S on O's site next to Y on Hf's site in monoclinic HfO2 (space group P21/c) (charge +3, on the O site with 3 Hf at 2.04 to 2.14 Å) was studied in r²SCAN (remark: such values missed their lab check), where its O 1s initial-state CLS (binding-energy scale, perfect-crystal reference) of one atom at a distance of 3.2 Å from the defect centre equals 0.44 eV, its initial-state ΔE_B(O 1s), defective minus perfect crystal, for a single atom 3.3 Å from the defect centre (lower signed value of 2 site types there) equals 0.66 eV, its initial-state O 1s core-level binding energy shift relative to the pristine crystal for an atom 3.3 Å from the defect center (higher value of 2 inequivalent site types at that distance) equals 0.93 eV, its O 1s initial-state CLS (binding-energy scale, perfect-crystal reference) of one atom at a distance of 3.4 Å from the defect centre equals 0.70 eV, its O 1s initial-state CLS (binding-energy scale, perfect-crystal reference) of one atom at a distance of 3.8 Å from the defect centre equals 0.42 eV and its O 1s initial-state CLS (binding-energy scale, perfect-crystal reference) of one atom at a distance of 4.3 Å from the defect centre equals 0.82 eV.